DFT results

crystal  case  functional  remark  result
HBr adsorbate on the (0001) surface of α-quartz SiO₂ with a geminal silanol coverage of 9.7 per nm²  molecularly adsorbed at 0.70 per nm²  r2SCAN+rVV10  this method missed its lab check  energy of adsorption, negative when adsorption is favorable -0.28 eV
PH₃ on clean CoSi₂(111) with a Si-Co-Si trilayer termination  molecularly adsorbed at 0.91 per nm²  vdW-DF2  not checked against measurements  energy of adsorption, negative when adsorption is favorable -0.73 eV
TiCl₄ on non-crystalline Al₂O₃ with 7.2 F per nm²  molecularly adsorbed at 0.90 per nm²  r2SCAN+rVV10  not checked against measurements; partly dissociated, with a bond stretched by over 18%; one small patch, and a learned potential made the glass; the surface is metastable, as it has a lower form; a bond of the surface opens  energy of adsorption, negative when adsorption is favorable -1.62 eV
adsorbed SiH₃(NiPr₂) on a bare monoclinic ZrO₂ (-111) surface  molecularly adsorbed at 0.75 per nm²  RPBE-D3//r2SCAN+rVV10  not checked against measurements  energy of adsorption, negative when adsorption is favorable -0.86 eV
HfCl4 adsorbed on bare RuO2(110)  coverage 0.85 per nm², intact  rev-vdW-DF2  the same calculation in r2SCAN+rVV10 missed its lab check; partly dissociated, with a bond stretched by over 18%  energy of adsorption, negative when adsorption is favorable -3.06 eV
Mo((CH3)3CN)2(N(CH3)2)2 adsorbed on Mo(110)  -  r2SCAN+rVV10//rev-vdW-DF2  the same calculation in rev-vdW-DF2 missed its lab check  Ead (negative = bound) -5.28 eV; formation energy relative to Mo(s), CH₄(g), NH₃(g) and H₂(g) 6.72 eV
SiHMe3 adsorbed on bare Si(100), with buckled dimers (p(2×2))  coverage 0.85 per nm², intact  RPBE-D3//r2SCAN+rVV10  the same calculation in r2SCAN+rVV10 missed its lab check  energy of adsorption, negative when adsorption is favorable -0.73 eV
CH₃OH adsorbate on Mo₅Si₃(110), Si-terminated  -  r2SCAN+rVV10//rev-vdW-DF2  the same calculation in rev-vdW-DF2 missed its lab check  Ead (negative = bound) -0.77 eV; formation energy w.r.t. CH₄(g) + H₂O(g) + H₂(g) 0.51 eV
CH₄/GaN(10-10), clean surface  molecularly adsorbed at 1.01 per nm²  ωB97M-V//r2SCAN+rVV10  not checked against measurements  energy of adsorption, negative when adsorption is favorable -0.30 eV
adsorbed COS on a bare monoclinic HfO₂ (-111) surface  molecularly adsorbed at 0.76 per nm²  ωB97M-V//r2SCAN+rVV10  not checked against measurements  energy of adsorption, negative when adsorption is favorable -1.54 eV
CH₄ on a NiSi(010) surface terminated by both Ni and Si atoms (indexed with b < a < c)  -  r2SCAN+rVV10//rev-vdW-DF2  the same calculation in rev-vdW-DF2 missed its lab check  Ead (negative = bound) -0.15 eV
SiMe3(NMe2) adsorbed on amorphous Si3N4 with 4.3 NH2 and 4.3 NH per nm²  coverage 0.86 per nm², intact  ωB97M-V//r2SCAN+rVV10  not checked against measurements; one small patch, and a learned potential made the glass; the surface is metastable, as it has a lower form  energy of adsorption, negative when adsorption is favorable -0.78 eV
EtOH adsorbed on Ge(100)-(2×1), with one OH and one H on each dimer, and every OH on the same side of the row  molecularly adsorbed at 0.78 per nm²  ωB97M-V//r2SCAN+rVV10  not checked against measurements  energy of adsorption, negative when adsorption is favorable -0.78 eV
ClF₃ on an AlN(0001) slab with NH₂ on three out of four top Al atoms and NH₃ on the others  molecularly adsorbed at 1.00 per nm²  RPBE-D3//r2SCAN+rVV10  not checked against measurements; the slab has an unscreened polarization field; at best metastable, as a reacted form is lower in r2SCAN+rVV10  energy of adsorption, negative when adsorption is favorable -0.91 eV
BCl₃ adsorbed on hydroxylated β-Ga₂O₃(010) with 5.8 terminal OH and 5.8 bridging OH per nm²  molecularly adsorbed at 0.73 per nm²  ωB97M-V//r2SCAN+rVV10  not checked against measurements; a bond of the surface opens  energy of adsorption, negative when adsorption is favorable -1.60 eV
EtOH adsorbed on hydroxylated anatase TiO2(001), with 4.7 terminal OH per nm²  molecularly adsorbed at 0.78 per nm²  r2SCAN+rVV10  not checked against measurements; the real surface's reconstruction is left out  energy of adsorption, negative when adsorption is favorable -0.87 eV
Al(CH₃CH(CH₂)CH₃)2(acac)* on Al–Sc-terminated Al₃Sc(111)  acac: acetylacetonate  optB88-vdW//rev-vdW-DF2  the same calculation in rev-vdW-DF2 missed its lab check  Ead (negative = bound) -1.73 eV; formation energy relative to Al(s), CH₄(g), H₂O(g) and H₂(g) 6.40 eV
Cr(CO)6 adsorbed on bare W(110)  coverage 0.88 per nm², intact  rev-vdW-DF2  the same calculation in r2SCAN+rVV10 missed its lab check; at best metastable, as a reacted form is lower in r2SCAN+rVV10  energy of adsorption, negative when adsorption is favorable -4.48 eV
cyclo-C(CH₂CH₃)CH₂CH₂CH₂CH_ads at the Co(0001) surface  -  r2SCAN+rVV10//rev-vdW-DF2  the same calculation in rev-vdW-DF2 missed its lab check  Ead (negative = bound) -1.32 eV; ΔE_form (ref. CH₄(g) and H₂(g)) 5.34 eV
iPrOH adsorbed on Si0.5Ge0.5(100), with OH on each dimer's Si and H on its Ge, on alternate sides of the row  molecularly adsorbed at 0.82 per nm²  r2SCAN+rVV10  not checked against measurements; one random arrangement of the alloy  energy of adsorption, negative when adsorption is favorable -0.79 eV
atomic F adsorbed on Al-terminated θ-CuAl2(001)  -  optB88-vdW//rev-vdW-DF2  the same calculation in rev-vdW-DF2 missed its lab check  Ead (negative = bound) -5.67 eV; ΔE_form (ref. HF(g) and H₂(g)) -1.88 eV
cyclo[CH2CH2CH2CHCH] adsorbed on Si-terminated hexagonal MoSi2(10-11)  -  r2SCAN+rVV10//rev-vdW-DF2  the same calculation in rev-vdW-DF2 missed its lab check  Ead (negative = bound) -1.68 eV; ΔE_form (ref. CH₄(g) and H₂(g)) 3.75 eV
EtCOOH adsorbed on bare NiAl(110)  molecularly adsorbed at 1.08 per nm²  rev-vdW-DF2  the same calculation in r2SCAN+rVV10 missed its lab check  energy of adsorption, negative when adsorption is favorable -0.90 eV
surface-bound F atom on Si-terminated NbSi₂(10-12)  -  r2SCAN+rVV10//rev-vdW-DF2  the same calculation in rev-vdW-DF2 missed its lab check  Ead (negative = bound) -5.08 eV; ΔE_form (ref. HF(g) and H₂(g)) -1.41 eV